Calculated properties

Task: estimate the PBEsol+DMFT result for Ti7AlO12 (space group P1).
Answer: largest instantaneous d-shell magnetic moment 1.416 μB

Task: estimate the PBEsol+DMFT result for Co substituting for V in alpha-Cu3V2O8 (space group P-1) (1 in 4) (remark: doubtful: differences from other cells or methods may come from unequal k-meshes, smearings or other settings).
Answer: largest instantaneous d-shell magnetic moment 1.510 μB

Task: estimate the PBEsol+DMFT result for LuCu2O4 (space group I41/a).
Answer: largest instantaneous d-shell magnetic moment 0.862 μB

Task: estimate the PBEsol+DMFT result for orthorhombic Co6 Ta1 Ti1 (space group Cmmm, #65) (remark: doubtful: the result may have an error that comes from the set-up or the analysis).
Answer: largest instantaneous d-shell magnetic moment 1.611 μB